beryllium zinc sulfide (Be3Zn2S5) (R3m) by MACE-MPA-0+D3(BJ) (machine-learned potential) → energy of formation -1.0 eV per atom
kutnahorite (CaMnC2O6) by HSE06 hybrid DFT → energy of formation -2.1 eV per atom
cubic antiperovskite Ca3GeO (Pm-3m) by HSE06 hybrid DFT → energy of formation -1.6 eV per atom
hafnium copper germanide (HfCuGe) (P4/nmm) by SevenNet-l3i5 (machine-learned potential) → energy of formation -0.5 eV per atom
VNiSi (Imma) by BEEF-vdW → energy of formation -0.5 eV per atom
niobium tungsten carbide (Nb5WC3) (P3m1) by DFT (PBEsol) → energy of formation -0.5 eV per atom
CdAl4N4Te (R3m) by r2SCAN meta-GGA → energy of formation -1.1 eV per atom
Cu2InBS4 (I-4) by HSE06 hybrid DFT (remark: doubtful: it includes the strain energy of another functional's geometry) → energy of formation -0.5 eV per atom